Calculated properties

Crystal & Case & Functional & Remark & Result \\
\hline
Ga₂O₃ (amorphous) & H atom (neighbours Ga at 1.70 Å (which has 4 O), Ga at 1.71 Å (2 O); nearest O at 2.37 and 2.58 Å) at an O vacancy holding one H (charge 0; as H on metal; the missing O was bonded to 3 Ga; nearest metals Ga at 1.9 Å, Ga at 2.2 Å, Ga at 2.3 Å, Ga at 3.0 Å and Ga at 3.5 Å) & HSE06 on r2SCAN geometries & not checked against measurements; a learned potential made the glass; this form is never the stable one in HSE06 & isotropic ¹H hyperfine coupling 93 MHz; principal ¹H hyperfine value (smallest in size) 88.0 MHz; principal ¹H hyperfine value (middle in size) 90.0 MHz; principal ¹H hyperfine value (largest in size) 102 MHz \\
amorphous indium gallium zinc oxide with an atomic ratio of In:Ga:Zn = 1:4:1 & H that isn't a hydroxyl's at an O vacancy holding one H (charge 0; with one electron trapped on metals) & LAK on r2SCAN geometries & not checked against measurements; a learned potential made the glass; such forms are almost never the stable ones; most sites may ionize in a larger cell; some sites aren't minima in HSE06; some sites have a separate and much higher structure than the next lower charge's & isotropic ¹H hyperfine coupling (mean over 21 sites) 71 MHz; isotropic ¹H hyperfine coupling (lowest of 21 sites) -43 MHz; isotropic ¹H hyperfine coupling (highest of 21 sites) 593 MHz; scatter (1σ) of the isotropic ¹H hyperfine coupling (over 21 sites) 139 MHz; isotropic ¹H hyperfine coupling (mean over the 4 sites where it's bonded to 1 Ga) 35 MHz; isotropic ¹H hyperfine coupling (mean over the 9 sites where it's bonded to 2 Ga) 87 MHz \\